compound, space group, case, theory, remark, computed E_gap [eV], expt.
PbGe2Si2, No. 160, -, HISS, doubtful, 0.25, -
K2HfBr6, C2/m, -, GAM, -, 3.18, -
Mg6Ga3Si2Ge, C2, "-2.4% biaxial strain in the (001) plane, other dimensions held", HISS, -, 0.00, -
AlTaSe4, P2/c, -, HSE06 hybrid DFT, -, 0.00, -
TlAuBr4, No. 12, -, vdW-DF-C09, doubtful: the gap is so narrow that the bands may be crossed or inverted, 0.14, -
tetragonal diiron boride, -, under 16 GPa, HSE06 hybrid DFT, -, 0.00, "Fe2B (I4/mcm) at ambient pressure: band gap = 0 eV (a metal, no gap)"
MnP-type nickel monosilicide, -, [100] axis strained uniaxially by +2%, HSE06 hybrid DFT, -, 0.00, "unstrained NiSi (Pnma): band gap = 0 eV (metallic, no gap)"
In2AlRhMg2, No. 12, -, HSE06 hybrid DFT, -, 0.00, -